First-principles data

At the BLYP level, Rb4KAgTe2H2 [I4/mmm] (remark: doubtful: the cell and its end members may not have kept one structure) shows a ΔH_mix relative to Rb2KTeH (P4/mmm) and Rb2AgTeH (P4/mmm) of -20.86 meV atom⁻¹.